{"compound": "ordered Hf₀.₅Zr₀.₅O₂", "space_group": "Pc, #7", "system": "La-vacancy pair (La_Hf–V_O), polar orthorhombic phase, Hf and Zr in alternate (001) planes, charge -1, on the O site with 2 Hf at 2.04 to 2.13 Å and 1 Zr at 2.17 Å, atom: Zr with 6 O at 2.06 to 2.30 Å, 2.2 Å from the defect", "method": "PBEsol ΔSCF on r2SCAN geometries", "remark": "such values missed their lab check, which had only other elements", "E_B(Zr 3d) − E_B(Zr 3d, perfect crystal) [eV]": -1.26}
{"compound": "monoclinic ZrO₂", "system": "Sc-vacancy pair (Sc_Zr–V_O), charge -1, on the O site with 4 Zr at 2.15 to 2.27 Å, atom: Zr with 6 O at 2.07 to 2.23 Å, 2.2 Å from the defect", "method": "r2SCAN ΔSCF", "remark": "such values missed their lab check, which had only other elements", "E_B(Zr 3d) − E_B(Zr 3d, perfect crystal) [eV]": -1.20, "initial-state contribution to the Zr 3d core-level shift relative to the perfect crystal [eV]": -0.64, "final-state contribution to the Zr 3d core-level shift relative to the perfect crystal [eV]": -0.56}
{"compound": "orthorhombic Hf₀.₅Zr₀.₅O₂(100)/amorphous SiO₂ stack", "system": "Zr atom (bonded to 1 H at 1.88 Å and 8 O at 2.11 to 2.62 Å; bonded to the added H; 4.0 Å into the orthorhombic Hf0.5Zr0.5O2 from the interface) at interstitial H (charge -1; 4.2 Å into the orthorhombic Hf0.5Zr0.5O2 from the interface) in a stack", "method": "r2SCAN ΔSCF on HSE06 geometries", "remark": "atoms' shifts narrowly missed their lab check; one small model of the interface; the alloy is an ordered stand-in", "Zr 3d core-level binding-energy shift relative to the mean line inside the defect-free orthorhombic Hf₀.₅Zr₀.₅O₂ [eV]": -0.42}
{"compound": "sapphire (Al₂O₃)", "system": "N-Zr pair (N_O–Zr_Al), charge 0, atom: Zr with 1 N at 1.91 Å and 5 O at 2.01 to 2.24 Å, part of the defect", "method": "PBEsol ΔSCF on r2SCAN geometries", "remark": "such values missed their lab check, which had only other elements", "Zr 3d core-level binding energy shift relative to substitutional Zr on the Al site in charge state +1 [eV]": -1.51}